DFT results

Within HSE06+D3, a two-dimensional crystal of Bi$_2$SSb$_4$Te$_8$ (Cm) (1-layer slab) is found to have a computed band gap of 1.0 eV.
Within r2SCAN meta-GGA, a (111) slab of VW (Fd$\bar{3}$m) (slab thickness = 14.1 Å) is found to have a mean distance to the nearest neighbour of 2.548 Å, a distance between the film's outermost nuclei of 12.77 Å and a shortest distance between two atoms of 2.383 Å.
Within DFT-LDA, the (010) surface of Ag2MnCr2S6 (C2/m) (5.1 Å film) is found to have a computed band gap of 0.0 eV.
Within r2SCAN meta-GGA, Pd substituting for Au in V5Au (Cmmm) (1 in 4) is found to have a lattice constant a of 4.404 Å, a lattice constant b of 12.27 Å, a lattice constant c of 3.049 Å, a mean distance from the doped site to its 14 nearest neighbours of 2.807 Å and a change in volume per atom of -0.713 %.
RuTa$_2$W$_2$ (I4/mmm) was studied in DFT (PBEsol), where its density of states within about 0.4 eV of the Fermi level equals 0.712 states/eV per atom.
A (11$\bar{2}$0) slab of ordered In$_{0.2}$Ga$_{0.8}$As$_{0.6}$Sb$_{0.4}$ (R3m) (slab thickness = 8.4 Å) was studied in HSE06 hybrid DFT (remark: doubtful: it includes the strain energy of another functional's geometry), where its surface energy equals 0.5 J/m².
A (11$\bar{2}$0) slab of ordered LaPtSb$_{0.5}$P$_{0.5}$ (P3m1) (slab thickness = 4.4 Å) was studied in HSE06 hybrid DFT (remark: doubtful: this k-mesh is coarse for a metal), where its ionization energy equals 3.5 eV.
Within LDA+SOC, the (10-10) surface of NbMoCo4 (P-3m1) (4.0 Å film) (remark: doubtful) is found to have a magnetic moment of 0.3 μB per atom.
Within SCAN+rVV10, a (010) slab of GaHf$_5$ (Cmmm) (slab thickness = 13.1 Å) is found to have a density of states within about 0.2 eV of the Fermi level of 1.445 states/eV per atom.
W substituting for Hf (site 1 of 2) in Hf$_4$MgSe$_8$ (R$\bar{3}$m) (1/8 substitution) was studied in optPBE-vdW, where its density of states within about 0.4 eV of the Fermi level equals 0.362 states/eV per atom.
Within DFT (PBEsol), a neutral Mo-site vacancy in LiMo$_3$O$_8$Y (P3m1) (supercell of 26 atoms) is found to have a density of states within about 0.4 eV of the Fermi level of 0.132 states/eV per atom.
Within HSE12s, a (010) slab of AgCdInSe$_3$ (Cm) (slab thickness = 8.5 Å) is found to have a computed band gap of 2.1 eV.
Within HSE06 hybrid DFT, P substituting for S (next to 3 Cd and 1 Hg) in Cd3Hg2Zn2S7 (R3m) (3.57% P) (remark: doubtful) is found to have a computed widest gap near the Fermi level of 1.125 eV.
A thin film exposing the (110) face of CuGaY$_2$ (thickness ~7 Å, Al replacing the outermost Ga atoms) was studied in DFT (PBEsol), where its density of states within about 0.2 eV of the Fermi level equals 0.735 states/eV per atom.
Within HSE06 hybrid DFT, CsNaZnS2 (C2/c) is found to have a mean distance from Cs to its 6 nearest neighbours of 3.567 Å.
Within HSE06 hybrid DFT, CaCu$_2$Ge (P6$_3$/mmc) is found to have a density of states within about 0.4 eV of the Fermi level of 0.247 states/eV per atom.
Within r2SCAN+SOC, Zn substituting for Cu in stannite Cu2CdGeSe4 (I-42m) (1 in 8) (remark: doubtful: it includes the strain energy of another functional's geometry) is found to have a substitution energy of -0.1 eV.
N substituting for O (next to 1 Ge and 2 Zr) in GeO$_8$TiZr$_2$ (Cmmm) (1/32 substitution) was studied in r2SCAN meta-GGA, where its substitution energy equals 5.0 eV.
Co substituting for Cu (2-fold site) in CuSbS$_2$ (copper antimony disulfide) (P$\bar{1}$) (1/8 substitution) was studied in DFT (PBEsol), where its substitution energy equals -0.1 eV.
Within BLYP, Cu$_3$InO$_6$ (C2/m) (remark: doubtful: the run may have ended in a false, metastable or unconverged electronic or spin state) is found to have a largest spin moment on one atom of 0.000 μB.
Al substituting for Ni in wolframite-type NiMoO4 (P2/c) (1 in 4) was studied in DFT (PBEsol) (remark: not the ground state), where its net spin moment of the cell equals 5 μB and its largest spin moment on one atom equals 1.342 μB.
Within HSE06 hybrid DFT, the (100) surface of ScIn4N5 (I4/m) (10.9 Å film) is found to have a computed smallest direct gap of 1.319 eV.
Within DFT-LDA, a two-dimensional crystal of ZnIn$_2$S$_4$ (zinc indium sulfide) (remark: doubtful) is found to have a work function of 6.7 eV.
A (010) slab of O$_4$RhSb (P2$_1$/c) (slab thickness = 9.2 Å) was studied in r2SCAN+rVV10, where its electron affinity equals 5.7 eV.